Simulation summary

compound	symmetry	system	theory	remark	d_min(F–first shell) [Å]	largest F–ligand distance in the first coordination shell [Å]	avg. transverse strain εT [%]
rhombohedral NaIrF6	R-3, no. 148	+1.5% [1-100] uniaxial strain	DFT (r2SCAN)	doubtful: the cells may be in different spin or electronic states, so their differences needn't come from the stated change	1.880	1.905	-0.020